LAK + Landauer transport run on Σ = 3 (774)_1/(558)_2 asymmetrical [1-10] tilt boundary in b.c.c. molybdenum (remark: the same calculation in r2SCAN missed its lab check) finished: specific resistance = 0.873 fΩ m², mean electron reflection probability = 50.2 %, Landauer conductance per area = 0.5751 ×10¹⁵ S/m²
PBEsol + Landauer transport run on the asymmetric 33.3° tilt grain boundary about [111], (-1 7 -6)/(-2 3 -1) in fcc Rh (remark: the same calculation in r2SCAN missed its lab check) finished: specific resistance = 0.491 fΩ m², mean electron reflection probability (incident from the (-1 7 -6) grain) = 52.9 %, mean electron reflection probability (incident from the (-2 3 -1) grain) = 53.2 %, Landauer conductance per area = 1.080 ×10¹⁵ S/m²